We ran DD-RSH-CAM on monoclinic CaZrGeO5 [C2/c, No. 15] (-0.8% biaxial strain in the (001) plane) and found that its calculated VBM–CBM gap is 7.5 eV.
When tetragonal CsRbK4Te2H2 [I4/mmm, No. 139] (-3% uniaxial strain along [110]) is calculated with M08-SO, the calculated VBM–CBM gap is 4.7 eV.